Formula	Space group	System	Functional	Relative energy taking the C222 atomic ordering with 67% unlike-species pairs as zero [meV/atom]
TiSi2O6	No. 21	P2 configuration, 67% heteroatomic pairs	MACE-MPA-0 (machine-learned potential)	5.704